Computed values

Formula & Symmetry & System & Functional & Cell volume per atom [Å^3/atom] \\
\hline
RuNiAl2 & #123 & -1% biaxial strain in the (001) plane & DFT (PBEsol) & 12 \\